First-principles data

At the r²SCAN+rVV10 level, the band of the symmetric Si-H stretch of SiH3 bonded to Sn (one mode per cell) at the reacting site after the step SiH4(g) → SiH3* + H* (at the two atoms of one dimer (bare Si and bare Sn)) on clean Si(001)-2×1 (2.4 nm² cell) (remark: the product may have lower forms) shows a mean length of the stretching bonds of 1.485 Å and a Cartesian force constant between the bond's two atoms (along the bond) of 16.7 eV/Å². According to r²SCAN+rVV10, the band of the O-H stretch of OH bonded to Si (one mode per cell) at the reacting site after the step O-H* + Mo(NtBu)2(NMe2)2 → O-Mo(NtBu)2(NMe2)* + HNMe2 on alpha-cristobalite SiO2 (101) surface carrying 4.9 × 10¹⁴ single silanols/cm² (1.6 nm² cell) (remark: the product may have lower forms) has a mean length of the stretching bonds of 0.964 Å and a Cartesian force constant between the bond's two atoms (along the bond) of 49.0 eV/Å². According to r²SCAN+rVV10, the band of the N-H stretch of weakly hydrogen-bonded NH bonded to two Si (one mode per cell) at the reacting site before the step N-H* + SiMe2(NMe2)2 → N-SiMe2(NMe2)* + HNMe2 on β-Si3N4(0001) surface terminated with 6.0 NH2 and 6.0 NH per nm² (1.5 nm² cell) has a mean length of the stretching bonds of 1.021 Å, a Cartesian force constant between the bond's two atoms (along the bond) of 38.1 eV/Å² and a hydrogen-bond length from H to N of 2.24 Å. At the r²SCAN+rVV10 level, the band of the O-H stretch of hydrogen-bonded OH bonded to two Al and Mo (the lower in wavenumber of 2 such; one mode per cell) at the reacting site after the step O-H* + MoOCl4 → O-MoOCl3* + HCl on α-Al2O3(0001) (hydroxylated, bridging OH: 15.3 nm⁻²) (1.4 nm² cell) (remark: the product may have lower forms) shows a mean length of the stretching bonds of 0.983 Å, a Cartesian force constant between the bond's two atoms (along the bond) of 40.2 eV/Å² and a hydrogen-bond length from H to O of 2.05 Å.